Calculated properties

[rigid-ion Morse (force field)] MgZn₃O₄(010) surface (#38), 7.9 Å thick: surface energy = 2.92 J/m²
[PET-OMat-S (machine-learned potential)] dicobalt carbide(100) surface (#58), 4.3 Å thick: surface energy = 2.22 J/m²
[PBE] CoNiGeSi(010) surface (#26), 11.8 Å thick: surface energy = 1.91 J/m²
[PBE] CdZn₄S₄Te(010) surface (#160), 6.0 Å thick: surface energy = 0.28 J/m²
[PET-OMat-S (machine-learned potential)] Sr₂CuO₂Br₂(100) surface (#139), 6.0 Å thick: surface energy = 0.93 J/m²
[PET-OMAD-S (machine-learned potential)] MoSiC₂(10-10) surface (#186), 5.4 Å thick: surface energy = 1.75 J/m²
[revPBE+D3(BJ)] wurtzite magnesium monoxide(11-20) surface (#186), 5.0 Å thick (remark: doubtful: it includes the strain energy of another functional's geometry): surface energy = 1.96 J/m²; vs experimental value: MgO (phase not stated): surface energy 1.2 J/m² (single crystal, effective cleavage initiation energy, approximate mean, precracked and tested at 77 K, double-cantilever beam cleavage)
[LDA] GaAl₄Sb₅(11-20) surface (#160), 6.5 Å thick (remark: doubtful: it includes the strain energy of another functional's geometry): surface energy = 0.75 J/m²
[EAM (force field)] MoPb2 (P6222), (0001) surface, 7.6 Å film: surface energy = 0.53 J/m²
[PBE] 3C-gallium monophosphide(110) surface, 7.8 Å thick: surface energy = 0.74 J/m²; vs experimental value: surface energy 1.5 J/m² (single crystal, (110) face, indentation bend fracture)
[PBE+D3(BJ)] potassium fluoride(110) surface (#225), 16.9 Å thick (remark: doubtful: it includes the strain energy of another functional's geometry): surface energy = 0.57 J/m²
[MACE-MPA-0+D3(BJ) (machine-learned potential)] magnesium metagermanate(100) surface (#12), 10.7 Å thick: surface energy = 1.12 J/m²